Computed values

Formula, Symmetry, Case, Theory, Electron work function [eV]
orthorhombic Ga2VO4, Imma, (110) surface plane, r²SCAN, 3.97
rhombohedral Fe3GaN, R-3m, (02-21) surface plane, r²SCAN, 4.97
rhombohedral HfBr, R-3m, (0001) surface plane, r2SCAN+D4, 2.99
monoclinic Fe7Al3, C2/m, (510) surface plane, r²SCAN, 4.73
monoclinic VW2O8, C2/m, (001) surface plane, r2SCAN+rVV10, 7.33
Ta2Au, P42/mnm, (100) surface, r²SCAN, 4.71
orthorhombic Y3Ag4Al4, Immm, (011) surface plane, r²SCAN, 3.39
tetragonal LaPt2Zn4, P4_2/mnm, (701) surface plane, r²SCAN, 3.57
tetragonal CaNi2As2, I4/mmm, "(103) surface plane, NSP calculation", r2SCAN+rVV10, 4.09
tetragonal DyTiSi, P4/nmm, (001) surface plane, r²SCAN, 2.79
Heusler ScPd2Sn, -, (111) surface plane, r²SCAN, 4.65
ThZr2Fe9, R-3m, (10-11) surface, r²SCAN, 3.27
LaPt2Ge2, P21/c, (10-2) surface, r²SCAN, 3.09
monoclinic Fe2Ni8Ge, C2/m, (31-1) surface plane, r²SCAN, 4.41
rhombohedral Y2Pt3Cu, R-3m, (01-15) surface plane, r²SCAN, 3.67
trigonal LaGaSn, P3m1, (11-20) surface plane, r2SCAN+rVV10, 4.01
monoclinic Nb2VC2, C2/c, (10-1) surface plane, r²SCAN, 3.87
trigonal Fe5Ge, P-3m1, (0001) surface plane, r²SCAN, 4.59
cubic GdYAl4, F-43m, (100) surface plane, r²SCAN, 3.29
orthorhombic Sc5Ni4Si6, Immm, "(012) surface plane, NSP calculation", r²SCAN, 3.86
TiZnAl2, P4/mmm, (101) surface, r2SCAN+rVV10, 4.15
monoclinic La4Zn2N, C2/m, (31-1) surface plane, r²SCAN, 2.64
monoclinic Hf4NiGe4, C2/m, "(114) surface plane, NSP calculation", r²SCAN, 4.39
CsCl-type LaAg, Pm-3m, (110) surface plane, r²SCAN, 2.84
tetragonal Zr4NbGa3, I4/mcm, (100) surface plane, r²SCAN, 3.73
cubic Pt6InSn, Fm-3m, (110) surface plane, r²SCAN, 4.64
orthorhombic SmNbN2, Pnma, (110) surface plane, r²SCAN, 3.07
orthorhombic HfPt3, Pmmn, (021) surface plane, r²SCAN, 4.65
monoclinic Co2Ta4Se13, C2/m, "(20-1) surface plane, NSP calculation", r2SCAN+rVV10, 4.99
tetragonal Ni6GeSi, P4/mmm, "(111) surface plane, NSP calculation", r²SCAN, 4.72
tetragonal ScZrBi, I4/mmm, (001) surface plane, r2SCAN+rVV10, 2.95
Pd5B, P21/c, (10-2) surface, r²SCAN, 4.43